Simulation summary

Compound  System  Theory  Remark  Result
a-InGaZnO4 (cooling rate 270 K/ps)  In atom (neighbours O at 2.07, 2.10, 2.16 and 2.17 Å; H at 1.78 Å; nearest metal Zn at 3.14 Å; 1.78 Å from the defect) at an O vacancy holding one H (charge +1; as H on metal; the missing O was bonded to 2 In, 1 Ga and 1 Zn; nearest metals In at 2.0 Å, Zn at 2.2 Å, In at 2.8 Å, Ga at 3.3 Å and Ga at 3.5 Å)  DFT-r2SCAN  such values missed their lab check, which had only other elements; a learned potential made the glass; includes a lasting rearrangement of the glass; the sign means little, as η is near 1  ¹¹⁵In quadrupolar coupling constant C_Q -242 MHz; quadrupolar asymmetry parameter η_Q 0.99
amorphous In-Ga-Zn oxide (In:Ga:Zn = 10:1:1)  In atom (bonded to 5 O; 3.97 Å from the defect) at interstitial H (charge -1; as a hydroxyl; nearest metals In at 2.4 Å, In at 2.5 Å, In at 2.6 Å, In at 2.7 Å and In at 2.9 Å)  HSE06 on r2SCAN geometries  such values missed their lab check, which had only other elements; a learned potential made the glass; the structure isn't a minimum in HSE06; it may ionize in a larger cell; metals trap two of the electrons, and in HSE06 such forms are almost never as stable as charge +1; includes a lasting rearrangement of the glass  ¹¹⁵In quadrupolar coupling constant C_Q -162 MHz
amorphous In2O3 (a-In2O3)  In atom (with a share of the trapped electrons; neighbours O at 2.08, 2.09, 2.27 and 2.31 Å; nearest metal In at 2.83 Å; 2.79 Å from the defect) at interstitial H (charge -1; as a hydroxyl; nearest metals In at 2.6 Å, In at 2.7 Å, In at 2.8 Å, In at 2.8 Å and In at 3.1 Å)  LAK on r2SCAN geometries  such values missed their lab check, which had only other elements; a learned potential made the glass; it may ionize in a larger cell; metals trap two of the electrons, and in HSE06 such forms are almost never as stable as charge +1; includes a lasting rearrangement of the glass  ¹¹⁵In quadrupolar coupling constant C_Q 319 MHz; quadrupolar asymmetry parameter η_Q 0.86
amorphous In-Ga-Zn oxide (In:Ga:Zn = 3:1:1)  In atom (bonded to 5 O; 3.67 Å from the defect) at an O vacancy holding two H (charge 0; as two H on metals; the missing O was bonded to 3 In and 1 Ga; nearest metals Ga at 1.8 Å, In at 2.3 Å, In at 2.7 Å, In at 2.7 Å and In at 3.4 Å)  HSE06 on r2SCAN geometries  such values missed their lab check, which had only other elements; a learned potential made the glass  ¹¹⁵In quadrupolar coupling constant C_Q -321 MHz
amorphous In-Ga-Zn oxide (In:Ga:Zn = 2:2:1)  In atom (bonded to 5 O at 2.07 to 2.31 Å), defect-free, quenched sample 5  LAK on r2SCAN geometries  such values missed their lab check, which had only other elements; a learned potential made the glass  ¹¹⁵In quadrupolar coupling constant C_Q 87 MHz
amorphous In-Ga-Zn oxide (In:Ga:Zn = 2:1:1)  In atom (bonded to 5 O; to 6 O without the defect; 2.42 Å from the defect) at an O vacancy (charge +2; the missing O was bonded to 3 In and 1 Zn; nearest metals In at 2.2 Å, In at 2.2 Å, In at 2.4 Å, Zn at 2.9 Å and In at 3.6 Å)  LAK on r2SCAN geometries  such values missed their lab check, which had only other elements; a learned potential made the glass; includes a lasting rearrangement of the glass  ¹¹⁵In quadrupolar coupling constant C_Q 317 MHz
indium gallium oxide (amorphous, 3 In per 1 Ga)  In atom (bonded to 6 O at 2.09 to 2.35 Å), sample 3, generated by quenching, no defect introduced  LAK on r2SCAN geometries  such values missed their lab check, which had only other elements; a learned potential made the glass  ¹¹⁵In quadrupolar coupling constant C_Q 166 MHz
indium zinc oxide (amorphous, 1 In per 3 Zn)  In atom (bonded to 6 O at 2.07 to 2.25 Å), sample 1, generated by quenching, no defect introduced  HSE06 on r2SCAN geometries  such values missed their lab check, which had only other elements; a learned potential made the glass  ¹¹⁵In quadrupolar coupling constant C_Q -223 MHz
a-InGaZnO (In:Ga:Zn = 4:1:1)  In atom (bonded to 6 O; 3.63 Å from the defect) at interstitial H (charge +1; as a hydroxyl; nearest metals In at 2.6 Å, In at 2.6 Å, In at 2.7 Å, In at 3.2 Å and In at 3.5 Å)  DFT-r2SCAN  such values missed their lab check, which had only other elements; a learned potential made the glass; the structure isn't a minimum in HSE06  ¹¹⁵In quadrupolar coupling constant C_Q 162 MHz; quadrupolar asymmetry parameter η_Q 0.89
indium zinc oxide (amorphous, 1 In per 1 Zn)  In atom (bonded to 6 O at 2.06 to 2.38 Å), sample 1, generated by quenching, no defect introduced  LAK on r2SCAN geometries  such values missed their lab check, which had only other elements; a learned potential made the glass; the sign means little, as η is near 1  ¹¹⁵In quadrupolar coupling constant C_Q -68 MHz